{"compound": "CrB(010) on a Sr3Sn2O7(100) substrate", "method": "r2SCAN+rVV10", "closest atomic contact across the interface [angstrom]": 2.13, "dipole potential step across the interface [eV]": 2.79}
{"compound": "ZrRu(100) on a ferroelectric orthorhombic HfO2(100) substrate", "method": "r2SCAN+rVV10", "closest atomic contact across the interface [angstrom]": 2.11, "dipole potential step across the interface [eV]": 0.39}
{"compound": "Pnma LaBO3(101) on Ia-3 In2O3(100)", "method": "r2SCAN+rVV10", "closest atomic contact across the interface [angstrom]": 2.10}
{"compound": "Pnma NiGe(011) on Pna21 MgGeN2(100)", "method": "r2SCAN+rVV10", "closest atomic contact across the interface [angstrom]": 1.91, "dipole potential step across the interface [eV]": 0.93}